DFT results

When Zr$_2$TaSi$_2$ (P4/mbm) is calculated with vdW-DF-cx, the density of states within about 0.2 eV of the Fermi level is 0.412 states/eV per atom.
We ran PBEsol on Fe$_2$CoIr$_6$ (P-31m) (+1.5% (0001) biaxial strain) and found that its density of states within about 0.2 eV of the Fermi level is 1.033 states/eV per atom, its spin polarisation near the Fermi level is -10.66 %, its largest spin moment on one atom is 2.553 μB, its energy relative to the unstrained cell is 12.75 meV/atom and its mean in-plane stress, positive in tension is 10.01 GPa.
We ran r2SCAN on Sr2Pt2Al (Immm) and found that its density of states within about 0.2 eV of the Fermi level is 0.395 states/eV per atom, its Drude plasma energy (mean over directions) is 3.968 eV and its resistivity times mean free path, ρλ (mean over directions) is 21.30 10⁻¹⁶ Ω m².
We ran HSE06 on VCu$_3$ (Fm-3m) and found that its density of states within about 0.2 eV of the Fermi level is 0.354 states/eV per atom and its mean Fermi velocity is 4.163 10⁵ m/s.
When ZrVSb (I4/mmm) is calculated with LDA, the density of states within about 0.2 eV of the Fermi level is 0.652 states/eV per atom.
We ran r2SCAN on AgCu$_2$ (P6$_3$/mmc) and found that its density of states within about 0.2 eV of the Fermi level is 0.279 states/eV per atom, its Drude plasma energy (mean over directions) is 8.610 eV, its Drude plasma energy (in the basal plane) is 8.669 eV, its Drude plasma energy (along c) is 8.491 eV, its resistivity times mean free path, ρλ (mean over directions) is 7.941 10⁻¹⁶ Ω m² and its resistivity times mean free path, ρλ (in the basal plane) is 7.657 10⁻¹⁶ Ω m².
When TiCo$_2$Pt (P4/mmm) (-1.5% (001) biaxial strain) is calculated with PBEsol (remark: doubtful: the cell isn't fully relaxed), the density of states within about 0.2 eV of the Fermi level is 0.883 states/eV per atom, the mean Fermi velocity is 2.920 10⁵ m/s, the largest spin moment on one atom is 0.000 μB, the energy relative to the unstrained cell is 2.024 meV/atom and the mean in-plane stress, positive in tension is -3.888 GPa.
We ran r2SCAN on BaSrPdMg (R3m) and found that its density of states within about 0.2 eV of the Fermi level is 0.721 states/eV per atom, its Drude plasma energy (mean over directions) is 2.737 eV, its Drude plasma energy (in the basal plane) is 2.708 eV, its Drude plasma energy (along c) is 2.795 eV, its resistivity times mean free path, ρλ (mean over directions) is 31.07 10⁻¹⁶ Ω m² and its resistivity times mean free path, ρλ (in the basal plane) is 30.96 10⁻¹⁶ Ω m².
When YSc$_2$Al$_6$ (P6/mmm) is calculated with r2SCAN, the density of states within about 0.2 eV of the Fermi level is 0.371 states/eV per atom.
When BaZn$_2$Sn (R-3m) is calculated with HSE06, the density of states within about 0.2 eV of the Fermi level is 0.557 states/eV per atom and the mean Fermi velocity is 5.532 10⁵ m/s.
We ran r²SCAN+SOC on HfTa$_2$Ge$_2$Si$_4$ (C222) and found that its density of states within about 0.2 eV of the Fermi level is 0.196 states/eV per atom.
When ZrGe (zirconium monogermanide) (Cmcm) is calculated with vdW-DF-cx, the density of states within about 0.2 eV of the Fermi level is 0.345 states/eV per atom and the mean Fermi velocity is 4.201 10⁵ m/s.
When Ta$_2$MoGa (P4/mmm) is calculated with r2SCAN, the density of states within about 0.2 eV of the Fermi level is 0.558 states/eV per atom, the Drude plasma energy (mean over directions) is 4.372 eV, the Drude plasma energy (in the basal plane) is 4.540 eV, the Drude plasma energy (along c) is 4.016 eV, the resistivity times mean free path, ρλ (mean over directions) is 12.33 10⁻¹⁶ Ω m² and the resistivity times mean free path, ρλ (in the basal plane) is 11.80 10⁻¹⁶ Ω m².
When Hf$_4$RhZn (P4/mmm) (+2% (001) biaxial strain) is calculated with PBEsol, the density of states within about 0.2 eV of the Fermi level is 0.620 states/eV per atom, the energy relative to the unstrained cell is 8.178 meV/atom and the mean in-plane stress, positive in tension is 3.626 GPa.
When Pt$_2$Zn$_2$Sn (P-3m1) is calculated with PBEsol, the density of states within about 0.2 eV of the Fermi level is 0.380 states/eV per atom, the Drude plasma energy (mean over directions) is 6.643 eV, the Drude plasma energy (in the basal plane) is 7.139 eV, the Drude plasma energy (along c) is 5.518 eV, the resistivity times mean free path, ρλ (mean over directions) is 10.20 10⁻¹⁶ Ω m² and the resistivity times mean free path, ρλ (in the basal plane) is 9.129 10⁻¹⁶ Ω m².
When VWCu$_2$ (Cmmm) is calculated with PBEsol, the density of states within about 0.2 eV of the Fermi level is 1.039 states/eV per atom, the mean Fermi velocity is 3.593 10⁵ m/s, the shear modulus (Hill average) is 57.72 GPa, the Young's modulus (Hill average) is 159.0 GPa, the Drude plasma energy (mean over directions) is 6.492 eV and the resistivity times mean free path, ρλ (mean over directions) is 5.417 10⁻¹⁶ Ω m².
We ran r2SCAN on HfTiRuN$_3$ (I4mm) and found that its density of states within about 0.2 eV of the Fermi level is 0.245 states/eV per atom, its Drude plasma energy (mean over directions) is 4.732 eV, its Drude plasma energy (in the basal plane) is 5.633 eV, its Drude plasma energy (along c) is 1.924 eV, its resistivity times mean free path, ρλ (mean over directions) is 14.87 10⁻¹⁶ Ω m² and its resistivity times mean free path, ρλ (in the basal plane) is 10.57 10⁻¹⁶ Ω m².
We ran PBEsol on YRuIr (Imma) (+3% biaxial strain in the (001) plane, other dimensions held) and found that its density of states within about 0.2 eV of the Fermi level is 1.034 states/eV per atom, its energy relative to the unstrained cell is 39.50 meV/atom and its mean in-plane stress, positive in tension is 11.26 GPa.
When LaAu$_2$Al (R-3m) is calculated with HSE12s, the density of states within about 0.2 eV of the Fermi level is 0.707 states/eV per atom and the mean Fermi velocity is 5.229 10⁵ m/s.
We ran TASK on TiW2Ir (P42/mmc) (on the lattice of TiV2Ir) and found that its density of states within about 0.2 eV of the Fermi level is 0.789 states/eV per atom.
We ran HSE06 on LaScSe$_2$ (R3m) (in the unit cell of YScSe$_2$) and found that its density of states within about 0.2 eV of the Fermi level is 0.232 states/eV per atom and its mean Fermi velocity is 3.799 10⁵ m/s.
We ran r²SCAN+rVV10 on Al2N (R-3m) and found that its density of states within about 0.2 eV of the Fermi level is 0.160 states/eV per atom.
When MgRuPd$_2$ (P4/mmm) is calculated with r2SCAN, the density of states within about 0.2 eV of the Fermi level is 1.151 states/eV per atom and the mean Fermi velocity is 3.037 10⁵ m/s.
We ran optB86b-vdW on Ti$_2$RuB$_2$ (P4/mbm) and found that its density of states within about 0.2 eV of the Fermi level is 0.213 states/eV per atom.